Simulation summary

r2SCAN+D3(BJ)-ATM run on CaIrO3-type magnesium metasilicate, +3.38% shear deformation between [010] and [100] finished: strain energy = 2.496 meV/atom, shearing stress (τ) = 2.915 GPa
r2SCAN+rVV10 run on 2H-WS2 in P63/mmc, +2% uniaxial strain along [1-100] finished: strain energy = 5.132 meV/atom, tension-positive uniaxial stress = 4.555 GPa
DFT (PBEsol) run on SnSi2 in I41/amd, -0.8% biaxial strain in the (110) plane finished: strain energy = 1.227 meV/atom, mean biaxial stress (tension positive) = -0.961 GPa
r2SCAN meta-GGA run on CaHf₂O₇Zr in C2, under biaxial strain of -1% in the (001) plane finished: strain energy = 1.876 meV/atom, mean biaxial stress (tension positive) = -1.973 GPa
r2SCAN meta-GGA run on BeZn4S3Te2 in R3m, +2% biaxial strain in the (10-10) plane, other dimensions held finished: strain energy = 8.132 meV/atom, mean biaxial stress (tension positive) = 2.815 GPa
Tersoff (force field) run on wurtzite gallium nitride, +2.4% strain along the [112̄0] axis, no transverse cell relaxation finished: strain energy = 6.953 meV/atom, tension-positive uniaxial stress = 8.028 GPa
rVV10 run on AsGeSe in Pnna, under biaxial strain of -3% in the (001) plane finished: strain energy = 12.90 meV/atom, mean biaxial stress (tension positive) = -2.712 GPa
DFT (PBEsol) run on Ba2Y2O5 in C2/m, -1.5% uniaxial strain along [100] finished: strain energy = 1.432 meV/atom, tension-positive uniaxial stress = -1.807 GPa
r2SCAN+rVV10 run on Sn3O4 in P21/c, +1% uniaxial strain along [001] finished: strain energy = 0.415 meV/atom, tension-positive uniaxial stress = 0.881 GPa
DFT (PBEsol) run on Cu₂GaInS₂Se₂ in Fmm2, -0.75% uniaxial strain parallel to [010] finished: strain energy = 0.351 meV/atom, tension-positive uniaxial stress = -0.712 GPa
PET-MAD-S 1.6 (machine-learned potential) run on Ni₅Ta in F4̄3m, -1.2% uniaxial strain parallel to [111] finished: strain energy = 1.678 meV/atom, tension-positive uniaxial stress = -3.912 GPa
PET-OMat-S+D3(BJ) (machine-learned potential) run on Mg2Cd3S3Te2 in R3m, -1.6% uniaxial strain along [11-20] finished: strain energy = 0.956 meV/atom, tension-positive uniaxial stress = -0.678 GPa
MACE-MPA-0 (machine-learned potential) run on Ba2CaZn3O3S3 in R3, -3% biaxial strain in the (0001) plane finished: strain energy = 13.07 meV/atom, mean biaxial stress (tension positive) = -3.499 GPa
DFT (PBEsol) run on zinc-blende boron phosphide in F4̄3m, -2.4% uniaxial strain parallel to [001] finished: strain energy = 6.566 meV/atom, tension-positive uniaxial stress = -7.515 GPa
WC run on CaPb₂SnTe₄ in P2/m, +2.4% uniaxial strain parallel to [001] finished: strain energy = 2.580 meV/atom, tension-positive uniaxial stress = 1.082 GPa
r2SCAN+D3(BJ) run on AsBeLi in P4/nmm, under biaxial strain of -1.5% in the (100) plane finished: strain energy = 3.305 meV/atom, mean biaxial stress (tension positive) = -2.561 GPa
DFT (PBEsol) run on triclinic magnesium pyrovanadate, +1.6% uniaxial strain parallel to [100] finished: strain energy = 1.034 meV/atom, tension-positive uniaxial stress = 1.722 GPa
DFT (PBEsol) run on GeMoSi in P3₂12, under biaxial strain of -0.75% in the (0001) plane finished: strain energy = 1.905 meV/atom, mean biaxial stress (tension positive) = -2.955 GPa
Stillinger-Weber (force field) run on CdSe₄Zn₃ in P4̄m2, under biaxial strain of -1.5% in the (110) plane finished: strain energy = 3.056 meV/atom, mean biaxial stress (tension positive) = -1.381 GPa
PET-OMat-S (machine-learned potential) run on Cu₃Mg₂S₄Te in R3m, +1.5% uniaxial strain parallel to [0001] finished: strain energy = 1.197 meV/atom, tension-positive uniaxial stress = 1.178 GPa
PET-OMat-S (machine-learned potential) run on tetrapalladium sulfide (Pd₄S) in P4̄2₁c, +3.6% uniaxial strain parallel to [100] finished: strain energy = 7.195 meV/atom, tension-positive uniaxial stress = 4.202 GPa
r2SCAN+D3(BJ) run on AgAlO2 in P63/mmc, +1.5% biaxial strain in the (11-20) plane, other dimensions held finished: strain energy = 7.209 meV/atom, mean biaxial stress (tension positive) = 6.801 GPa
r2SCAN+D3(BJ) run on S₅SeSn₂Zr in P3m1, under biaxial strain of -0.8% in the (0001) plane finished: strain energy = 1.525 meV/atom, mean biaxial stress (tension positive) = -1.322 GPa
GFN1-xTB (tight binding) run on SiSn in R3̄m, +1% uniaxial strain parallel to [0001] finished: strain energy = 0.758 meV/atom, tension-positive uniaxial stress = 0.841 GPa